Within r²SCAN, Co7Pt6 (R-3m, no. 166) is found to have a formation enthalpy of -0.10 eV/atom.